compound; space group; case; method; remark; result
TiTa5; P21/m; (100) surface, 10.7 Å film; HISS; -; N(E) within ~0.2 eV of E_F 0.972 states/eV per atom
Sr2OTe; Cmcm; (110) surface, 12.2 Å film; HISS; -; theoretical band gap E_g 2.71 eV
Bi₂FeZr₃Hf₃; P31m, trigonal; Sc at the Zr position (Sc_Zr), on 1 of 9 sublattice sites; DFT (PBEsol); -; N(E) within ~0.4 eV of E_F 0.901 states/eV per atom
ReMo₂TaSe₈; Pmm2, orthorhombic; neutral Mo monovacancy (V_Mo) (site 1 of 2), supercell of 24 atoms; r2SCAN+rVV10; -; "mean outward NN displacement Δr around the defect 0.029 Å; maximum change in position of a host atom 0.142 Å"
HfTaB4; P6/mmm; (11-20) surface, 6.2 Å film; r2SCAN+SOC; -; E_surf 2.99 J m-2
(100) Zn₃CdMgTe₅ surface; Imm2, orthorhombic; 6.6 Å thick film; HSE06 hybrid DFT; -; theoretical band gap E_g 2.38 eV
Ni₂BeSi; P4/mmm, tetragonal; neutral antisite Ni on the Si sublattice (Ni_Si), 32-atom supercell, elemental reference states; HSE06 hybrid DFT; doubtful: it includes the strain energy of another functional's geometry; formation energy 0.50 eV
Ag₃Au₂Y₃; P6̄2m, hexagonal; -; DFT (PBEsol); -; min. optical phonon freq. at Γ (imag. as negative) 58.39 cm^-1